PBE gives Co2Si5 in P4/mmm a volume of 13 Å³ per atom.
PBE predicts that orthorhombic PtNiSi<sub>2</sub> in Pmc2<sub>1</sub> (at 15 GPa) has a volume of 13 Å³ per atom.
PBEsol predicts that rhombohedral Sn<sub>5</sub>C<sub>4</sub>Ge in R3m (at 5 GPa) has a volume of 17 Å³ per atom.
PBEsol predicts that rhombohedral Li<sub>8</sub>HfO<sub>6</sub> in R-3 (under biaxial strain of -1% in the (0001) plane) has a volume of 9 Å³ per atom.